DFT results

## reaction Rh(EtCp)(cod)* → Rh(cyclo[CH2CH2CHCHCH2CHCHCH])(EtCp)* + H* on Rh(211) precovered with 7.9 O per nm², 1.78 nm² cell, cod: 1,5-cyclooctadiene
r2SCAN+rVV10//rev-vdW-DF2 results
remark: the same calculation in rev-vdW-DF2 missed its lab check on clean surfaces' barriers; the layer rearranges into a higher form than its reference, and a lower one may exist; the slab's lower magnetic state isn't used
activation barrier relative to the adsorbed reactant: 0.82 eV
energy of the activated complex relative to the reactant in the gas phase: -1.06 eV

## α-quartz SiO2, interstitial F atom complexed with Hf on the Si site, spin state with total moment 0 μB for defect charge +1 and 1 μB for defect charge 0, metastable form of the defect at charge 0
DFT-HSE06 results
remark: it has rearranged away from the named sites; the same atoms are lower as another defect; the carrier changes its orbital on the way; one vibration describes it poorly; such barriers missed their lab check, and real ones can be far lower
ΔEb for hole capture, q = 0 (classical, from potential energy curves along the configuration coordinate): 1.12 eV

## unterminated amorphous Al2O3, one impact of a neutral 50 eV Ar atom, impacting along the normal, with in-plane distances of 0.79 Å from O (0.6 Å below the surface top) and 0.88 Å from Al (1.2 Å below the surface top), at 0 K
r2SCAN+rVV10 on r2SCAN geometries results
remark: not checked against measurements; one trajectory, not a mean; a learned potential made the glass
energy of the relaxed post-impact slab and all outgoing species at rest, relative to the initial slab plus the isolated projectile: 1.38 eV

## HfO2 (Pca21), (010) surface, polar orthorhombic structure, axes b < c < a, 20.1 Å slab, with a stepped cut in a cell of 5.24 × 10.10 Å, for the O atom 0.07 Å below the outermost atom
DFT-r2SCAN results
Bader charge: -1.24 e
shortest O-Hf interatomic distance: 1.948 Å